DFT results

crystal  space group  system  theory  volume [Å³ per atom]
DyV$_2$Fe$_{10}$  Immm, orthorhombic  -  PBE  12.9
SrZn$_2$Ge$_2$  I4/mmm, tetragonal  P = 0.5 GPa  PBE  20.8